Computed values

| formula | symmetry | method | remark | formation energy [eV/atom] |
|---|---|---|---|---|
| In2GaAl3P6 | P-4m2 | r2SCAN | - | -0.6 |
| Mo2Ta2C3 | C2/m | r2SCAN-L | doubtful: it includes the strain energy of another functional's geometry | -0.4 |
| Zn3CdO2SeS | P1 | r2SCAN | - | -1.1 |
| Cd2HgZn3S6 | P3m1 | WC | doubtful: it includes the strain energy of another functional's geometry | -0.6 |
| SrPd2Zn | R-3m | MACE-MPA-0 (machine-learned potential) | - | -0.6 |
| TaTi2Mo3 | P4/mmm | r2SCAN | - | -0.1 |
| Mg2ScNbO6 | R3 | PBEsol | - | -3.0 |
| Ni2PdPt3Sb6 | R-3 | HSE06 | - | -0.5 |
| CdHf3N4 | Pm-3m | PBEsol | - | -1.3 |
| In4S2Te3Se | P1 | LDA | doubtful: it includes the strain energy of another functional's geometry | -0.4 |
| SrHN | Cmcm | r2SCAN | - | -0.8 |
| Ge2BiNbO6 | R3 | vdW-DF2 | - | -1.9 |
| MgHgZn2Te4 | I-42m | AM05 | - | -0.4 |
| Mg3Ir2Cu | Cmmm | PBEsol | - | -0.2 |
| Zr2VRh | P4/mmm | RPA@r2SCAN | - | -0.4 |
| Co8Sn | I4/mmm | PBEsol | - | 0.0 |
| Pt6AuAs | Fm-3m | SCAN+rVV10 | - | 0.0 |
| Al6P5As | P-4m2 | r2SCAN | - | -0.7 |
| MgZnGaAl2 | I4mm | HSE06 | doubtful: it includes the strain energy of another functional's geometry | 0.0 |
| TiNbMoAl | P4mm | r2SCAN+SOC | - | -0.3 |
| Hg4CdSe2Te3 | Imm2 | r2SCAN | - | -0.3 |
| YBiS2Se | P2/m | PET-OMAD-S+D3(BJ) (machine-learned potential) | - | -1.2 |
| CuAuGaBO4 | I-4 | PBEsol | - | -1.2 |
| Pb4CdSnTe6 | P-3m1 | PET-MAD-S 1.6 (machine-learned potential) | - | -0.5 |
| In4Sn2SeS | I-4 | HSE06 | - | -0.3 |
| NiAs-type SnCu | P63/mmc | HSE06 | doubtful: it includes the strain energy of another functional's geometry | 0.0 |
| TiTa2C2 | Immm | r2SCAN | - | -0.8 |
| B2PSb | P-4m2 | r2SCAN | - | 0.1 |
| RbNaPtF6 | P312 | SOGGA | - | -2.1 |
| TaV2S6 | R-3 | LDA | doubtful: it includes the strain energy of another functional's geometry | -1.0 |
| Ba3AlO5 | I4/mcm | MACE-MPA-0 (machine-learned potential) | - | -2.7 |
| Cd2InN | R-3m | HSE06 | - | 0.5 |